Simulation summary

gaseous Ru(CH2CHCHCH2)(SiH3)2(CO)2 / ωB97X-D3(BJ) / dipole moment μ 3.94 D
gaseous [ZnMe(vinyl)]2 / PBE0-D3(BJ) / electric dipole moment 0.68 D / HOMO energy, E_HOMO -7.16 eV / calculated energy difference between the LUMO and the HOMO 5.70 eV / zero-point correction 405.8 kJ/mol / molar entropy under standard conditions of pressure, 298 K 504 J/(mol K) / harmonic frequency of the mode with the highest IR intensity 422 cm^-1